At the r²SCAN level, SrRu3B2 in P6/mmm shows a net magnetic moment of 0.27 μB per atom.
According to r2SCAN+U+rVV10, Sr2MnO3(OH) in P21 has a density of 4.98 g/cm³ and an energy above competing phases of 19 meV/atom.
At the r2SCAN+rVV10 level, LaCuCdAs2 in P3m1 shows a shear modulus of 20 GPa and a Young's modulus of 54 GPa.
At the a test of r2SCAN+rVV10's magnetic order (no splitting calculated) level, Na3VCl6 in P2_1/c shows a mean altermagnetic splitting in HSE06 of 0.000 eV.
According to GGA-PBE, Cs3As5O9 in P31m has a net magnetic moment of 0.00 μB per atom.
At the r²SCAN level, GdBeGa in P-6m2 shows a largest atomic moment of 7.25 μB, a magnetisation of 1.61 T, a size of the spin polarisation at Fermi level of 29 % and a lead of parallel spins over the best other order of 72 meV per magnetic atom.
According to r²SCAN, Y3GaGe in Pmc21 has a formation energy of -0.78 eV per atom.
According to r2SCAN+rVV10, Rb2MnCr2Te5 in P3m1 has a density of 5.23 g/cm³, an energy above competing phases of 52 meV/atom and a cohesive energy of 3.25 eV/atom.